compound; symmetry; case; method; remark; surface formation energy [J/m2]
(11-20) Ag1 Sc1 Te2 surface; #160; 6.3 Å film; HSE06; -; 0.40
(100) Al1 Hf1 Nb1 O6 surface; #102; 4.7 Å film; HISS+SOC; doubtful: it includes the strain energy of another functional's geometry; 1.23
(100) Pt1 Sr1 Zn1 surface; #129; 10.8 Å film; HSE06; doubtful: it includes the strain energy of another functional's geometry; 0.81
(100) Ba1 Ge1 Ni1 surface; #62; 5.9 Å film; LDA; doubtful: it includes the strain energy of another functional's geometry; 0.67
Zr3NO; R-3; (0001) surface, 10.4 Å film; HISS; doubtful: it includes the strain energy of another functional's geometry; 1.89
(11-20) Br6 Cs1 Sb1 Sn1 surface; #149; 3.7 Å film; PET-OMAD-S (machine-learned potential); -; 0.15
BaAgI3; C2/m; (001) surface, 20.3 Å film; r2SCAN+D4; -; 0.24
(11-20) Al5 Ni1 Pt3 surface; #156; 6.2 Å film; HSE06; doubtful: it includes the strain energy of another functional's geometry; 1.38
(11-20) Sc2 Se1 Te1 surface; #194; 9.7 Å film; PET-OMat-S (machine-learned potential); -; 0.76
Zr2TiZn3; P4/mmm; (101) surface, 9.2 Å film; HSE06; doubtful: it includes the strain energy of another functional's geometry; 2.03
NaO (sodium peroxide); #64; (110)-oriented surface, 10.7 Å film; PBEsol; -; 0.56
Sr3As2 (strontium arsenide); #164; (0001)-oriented surface, 20.2 Å film; PBEsol+D3(BJ); doubtful: it includes the strain energy of another functional's geometry; 0.67